Within DFT-LDA, Ac2O3 (space group P-3m1) is found to have a calculated band gap of 3.39 eV.